* rutile TiO2 with 1 Ca for Ti and 2 F for O in 16 formula units, lowest arrangement found, stress-free, space group P1, the ideal rutile cell's axes a ≤ b: r²SCAN+rVV10 (remark: not checked against measurements; the rutile cell can't hold a distortion that may lower it; the cell is polar, so this may be a frozen ferroelectric's response; undoped rutile TiO2 comes out much too soft; includes local shifts around the defects) ionic polarization from formal charges 3.7 μC/cm²
* perovskite-phase BaTiO$_3$ with Zr occupying 4 of the Ti sites in 8 formula units, Cc (No. 9), one stress-free SQS cell, pseudocubic setting with a ≤ b ≤ c: r²SCAN+rVV10 (remark: not checked against measurements; the cell is polar, so this may be a frozen ferroelectric's response; includes local shifts around the defects) ionic polarization from formal charges 11.7 μC/cm²
* rutile TiO2 with 1 La for Ti and 1 F for O in 8 formula units, lowest arrangement found, stress-free, space group P1, the ideal rutile cell's axes a ≤ b: r²SCAN+rVV10 (remark: not checked against measurements; the rutile cell is partly reconstructed; the cell is polar, so this may be a frozen ferroelectric's response; undoped rutile TiO2 comes out much too soft; includes local shifts around the defects) ionic polarization from formal charges 4.3 μC/cm²
* periodic (110) heterostructure of alternating B1-phase SrO and BaO layers, 1/1 periodicity in cation planes, stress-free P4mm structure, pseudocubic frame with a ≤ b: LDA (remark: not checked against measurements; functionals disagree on how polar it is; the cell is polar, so this may be a frozen ferroelectric's response) ionic polarization from formal charges 12.6 μC/cm²
* anatase TiO2 with 2 In for Ti and 1 W for Ti in 8 formula units, lowest arrangement found, stress-free, space group P1, the ideal anatase cell's axes a ≤ b: r²SCAN+rVV10 (remark: not checked against measurements; the cell is polar, so this may be a frozen ferroelectric's response; includes local shifts around the defects) ionic polarization from formal charges 5.2 μC/cm²
* a (110) superlattice of perovskite SrTiO3 and BaZrO3, 2 and 2 cation planes in turn, stress-free, space group P2, pseudocubic axes a ≤ b: LDA (remark: not checked against measurements; the cell is polar, so this may be a frozen ferroelectric's response; omits the quantum motion that keeps real SrTiO3 non-polar) ionic polarization from formal charges 16.8 μC/cm²
* perovskite SrTiO3 with 2 Nd for Sr and 1 Sr vacancy in 4 formula units, lowest arrangement found, stress-free, space group Cm, pseudocubic axes a ≤ b ≤ c: PBEsol (remark: not checked against measurements; the cell is polar, so this may be a frozen ferroelectric's response; omits the quantum motion that keeps real SrTiO3 non-polar; includes local shifts around the defects) ionic polarization from formal charges 9.4 μC/cm²
* (La, Ta) co-doped anatase TiO$_2$ (1 La_Ti + 1 Ta_Ti in 16 f.u.), most favorable arrangement found, C2 symmetry, no external stress, a ≤ b in the ideal anatase frame: LDA (remark: not checked against measurements; the cell is polar, so this may be a frozen ferroelectric's response; includes local shifts around the defects) ionic polarization from formal charges 3.2 μC/cm²
* Mg-doped rutile TiO$_2$ with 1 Mg replacing Ti and 1 O vacancy per 8 formula units, film orientation: (101), in-plane lattice: clamped to MoO$_2$, space group: P1, configuration: lowest in energy found, axes: ideal rutile cell: LDA (remark: not checked against measurements; for one orientation of the dopants; the cell is polar, so this may be a frozen ferroelectric's response; undoped rutile TiO2 comes out much too soft; includes local shifts around the defects) ionic polarization from formal charges 15.3 μC/cm²
* perovskite SrTiO3, (001) film at -0.5% biaxial strain, space group Cm, pseudocubic axes a ≤ b: PBEsol (remark: not checked against measurements; functionals disagree on whether it's polar; the cell is polar, so this may be a frozen ferroelectric's response; its symmetry isn't settled; omits the quantum motion that keeps real SrTiO3 non-polar) ionic polarization from formal charges 9.8 μC/cm²
* Y-doped CaTiO$_3$ perovskite with 1 Y on Ti sites and 1 interstitial hydrogen per 8 f.u., most favorable arrangement found, cell and ions relaxed, space group P1, referred to pseudo-cubic axes a ≤ b ≤ c: PBEsol (remark: not checked against measurements; the cell is polar, so this may be a frozen ferroelectric's response; includes local shifts around the defects) ionic polarization from formal charges 12.9 μC/cm²
* BiAlO$_3$ (perovskite), space group R3c, zero stress, pseudocubic axes with a ≤ b ≤ c: PBEsol (remark: not checked against measurements; the cell is polar, so this may be a frozen ferroelectric's response) ionic polarization from formal charges 50.2 μC/cm²
* Al-substituted rutile TiO$_2$ with interstitial hydrogen (8-f.u. supercell, 1 Al_Ti, 1 H_i), film orientation: (101), in-plane lattice: clamped to SnO$_2$, space group: P1, configuration: lowest in energy found, axes: ideal rutile cell: PBEsol (remark: not checked against measurements; for one orientation of the dopants; the cell is polar, so this may be a frozen ferroelectric's response; undoped rutile TiO2 comes out much too soft; includes local shifts around the defects) ionic polarization from formal charges 24.2 μC/cm²
* V/N co-substituted rutile TiO$_2$ (2 Ti-site V and 2 O-site N per 8 f.u.), space group P1, lowest-energy configuration sampled, fully relaxed at zero pressure, a ≤ b in the parent rutile frame: LDA (remark: not checked against measurements; the cell is polar, so this may be a frozen ferroelectric's response; undoped rutile TiO2 comes out much too soft; includes local shifts around the defects) ionic polarization from formal charges 35.9 μC/cm²
* SrHfO$_3$ (perovskite, 8 f.u.) with Nb-for-Hf substitution (×2) and Sr vacancy (×1), most favorable arrangement found, cell and ions relaxed, space group P1, referred to pseudo-cubic axes a ≤ b ≤ c: LDA (remark: not checked against measurements; the cell is polar, so this may be a frozen ferroelectric's response; includes local shifts around the defects) ionic polarization from formal charges 4.3 μC/cm²
* Sc-doped rutile TiO$_2$ with 2 Sc replacing Ti and 1 O vacancy per 16 formula units, space group P1, lowest-energy configuration sampled, fully relaxed at zero pressure, a ≤ b in the parent rutile frame: LDA (remark: not checked against measurements; the rutile cell can't hold a distortion that may lower it; the cell is polar, so this may be a frozen ferroelectric's response; undoped rutile TiO2 comes out much too soft; includes local shifts around the defects) ionic polarization from formal charges 6.6 μC/cm²
* perovskite-phase CaTiO$_3$ with Sn occupying 3 of the Ti sites in 8 formula units, P1, one SQS, σ$_{ij}$ = 0, pseudocubic frame with a ≤ b ≤ c: PBEsol (remark: not checked against measurements; the cell is polar, so this may be a frozen ferroelectric's response; includes local shifts around the defects) ionic polarization from formal charges 5.5 μC/cm²
* Mg-doped rutile TiO$_2$ with 1 Mg replacing Ti and 1 O vacancy per 8 formula units, lowest-energy configuration found, (001) film under 0% biaxial strain, space group Cm, ideal rutile axes with a ≤ b: PBEsol (remark: not checked against measurements; the cell is polar, so this may be a frozen ferroelectric's response; undoped rutile TiO2 comes out much too soft; includes local shifts around the defects) ionic polarization from formal charges 16.1 μC/cm²
* rutile cell of 8 TiO$_2$ formula units in which 1 Gd and 1 Ta occupy Ti sites, energetically most favorable arrangement found, stress-free monoclinic cell (Cm), referred to ideal rutile axes with a ≤ b: PBEsol (remark: not checked against measurements; the cell is polar, so this may be a frozen ferroelectric's response; its symmetry isn't settled; undoped rutile TiO2 comes out much too soft; includes local shifts around the defects) ionic polarization from formal charges 7.8 μC/cm²
* TiO$_2$ (rutile phase, 8-f.u. supercell, 3 Ti replaced with Te), single SQS, zero stress, space group C2, ideal rutile axes with a ≤ b: LDA (remark: not checked against measurements; the cell is polar, so this may be a frozen ferroelectric's response; undoped rutile TiO2 comes out much too soft; includes local shifts around the defects) ionic polarization from formal charges 20.8 μC/cm²
* perovskite-phase SrTiO$_3$ with Ba occupying 4 of the Sr sites in 8 formula units, one quasi-random cell, (111) film at +2% biaxial strain, space group Cc, pseudocubic axes a ≤ b ≤ c: PBEsol (remark: not checked against measurements; for one orientation of the dopants; the cell is polar, so this may be a frozen ferroelectric's response; omits the quantum motion that keeps real SrTiO3 non-polar; includes local shifts around the defects) ionic polarization from formal charges 26.9 μC/cm²
* perovskite-phase SrTiO$_3$ with Ca occupying 5 of the Sr sites in 8 formula units, single SQS, zero stress, space group Pm, pseudocubic axes a ≤ b ≤ c: r²SCAN+rVV10 (remark: not checked against measurements; the perovskite cell's tilts and polarity may come from its cation order; the cell is polar, so this may be a frozen ferroelectric's response; omits the quantum motion that keeps real SrTiO3 non-polar; includes local shifts around the defects) ionic polarization from formal charges 13.7 μC/cm²
* rutile TiO2 with 2 Si for Ti in 8 formula units, one quasi-random cell, stress-free, space group Cm, the ideal rutile cell's axes a ≤ b: LDA (remark: not checked against measurements; the cell is polar, so this may be a frozen ferroelectric's response; its symmetry isn't settled; undoped rutile TiO2 comes out much too soft; includes local shifts around the defects) ionic polarization from formal charges 3.7 μC/cm²
* a (001) superlattice of rutile TiO2 and SiO2, 3 and 1 cation planes in turn, stress-free, space group Amm2, the ideal rutile cell's axes a ≤ b: r²SCAN+rVV10 (remark: not checked against measurements; the cell is polar, so this may be a frozen ferroelectric's response; undoped rutile TiO2 comes out much too soft) ionic polarization from formal charges 19.3 μC/cm²